Simulation summary

crystal, space group, system, theory, remark, result
alpha-Si3N4, P31c, "Y on Si's site, on the 6c site with 4 N neighbours at a mean 1.74 Å", r²SCAN, the spin is unsure, unpaired-spin count for q = +2 1; unpaired-spin count for q = 0 1; unpaired-spin count for q = -1 0.0; Y local moment for q = +2 (PAW sphere) 0.01 μB; Y local moment for q = 0 (PAW sphere) 0.00 μB
near-interfacial (V_O + NH) defect in a-SiO2/a-InGaZnO4 heterostructure model 2, -, "in the amorphous SiO2, 5.7 Å away from interface 1", HISS, one site in one model; not checked against measurements, "binding energy of NH at the defect relative to a free NH radical (positive if bound), same charge 0 before and after 5.96 eV; NH binding energy referenced to the free radical (E_F at the valence band edge E_V of amorphous InGaZnO4, positive if favorable) 1.75 eV; BE vs. free NH radical (mid-gap E_F in a-InGaZnO4, positive = bound) 5.31 eV; energy gained on binding a free NH radical with the Fermi level at the bottom of the amorphous InGaZnO4 conduction band 5.96 eV"
InP, F-43m, "in tension along [111], other stresses relaxed", HSE06 on r²SCAN geometries, the same calculation in r2SCAN missed its lab check, estimated ideal tensile strength σ_ideal at the r2SCAN peak-stress strain 12.6 GPa
clean tungsten (110) surface, -, "reaction MoCl5 → MoCl4* + Cl* at a full inhibitor layer of methanesulfonic acid (bound by MeSO3H → CH3SO3* + ½ H2; 6.1 per nm²), surface cell area 1.48 nm², p = 10 Pa", transition-state theory on optB88-vdW//r²SCAN+rVV10, "not checked against measurements; each molecule is taken to wait as the bound ion; from a constrained structure, not a true saddle; the adsorbed precursor is ionized, so this holds only at about one per cell; the final products' energy is unknown; with estimated vibrations", "log₁₀ of the net reaction rate per surface site (s⁻¹) at 250 °C, side reactions ignored -33.2; log₁₀ of the net reaction rate per surface site (s⁻¹) at 400 °C, side reactions ignored -23.5; log₁₀ of the net reaction rate per surface site (s⁻¹) at 550 °C, side reactions ignored -19.2"